DFT results

r2SCAN+rVV10 predicts that the band of the Si-O stretch of OH bonded to Si (mixed with the bend of OH bonded to Si; the lower in wavenumber of 2 such; one mode per cell) at the reacting site before the step O-HfCl2(OH)* + H2O → O-HfCl(OH)2* + HCl (earlier: HfCl4 binds at O-H and loses Cl as HCl, then H2O replaces the grafted group's Cl with OH, releasing HCl) on α-cristobalite SiO2(101) surface with 4.9 single silanol groups per nm² (computational cell 1.6 nm² in area) (remark: such values missed their lab check in r2SCAN+rVV10) has a harm. freq. of 922 cm^-1.

RPBE on rescaled r2SCAN geometries gives the complex of substitutional Pt_Ni with off-centre N_Ni in nickel monosilicide in Pnma, No. 62 (MnP-type lattice, 96-site supercell, 3.45 Å apart on sites 3.34 Å apart, with 1 host neighbour(s) in common, N next to 3 Si and 1 Ni) (remark: not checked against measurements; may include binding to the vacancy beside N) a binding energy (positive for attraction) of 0.119 eV.